DFT results

According to transition-state theory on rev-vdW-DF2//r2SCAN+rVV10, the reaction O-H* + Si2H6 → O-SiH2(SiH3)* + H2 on model SiOCH: methylated a-SiO2, 2.8 Si-CH3 nm⁻², 1.4 OH nm⁻² (1.45 nm² cell, gas at 10 Pa) (remark: this method missed its lab check on sticking probabilities; one patch of a glass that a learned potential made; the slab may have a lower form) has a log₁₀ of the net reaction rate per surface site (s⁻¹) at 150 °C, side reactions ignored of -13.3, a log₁₀ of the net reaction rate per surface site (s⁻¹) at 250 °C, side reactions ignored of -10.7, a log₁₀ of the net reaction rate per surface site (s⁻¹) at 350 °C, side reactions ignored of -8.9 and a log₁₀ of the net reaction rate per surface site (s⁻¹) at 450 °C, side reactions ignored of -7.6.